[isotropic Eliashberg theory in PBEsol] B4ScY [Pmmm]: superconducting transition temperature from isotropic Eliashberg theory = 0.3 K
[isotropic Eliashberg theory in PBEsol] 1T-Te2Zr: superconducting transition temperature from isotropic Eliashberg theory = 0.2 K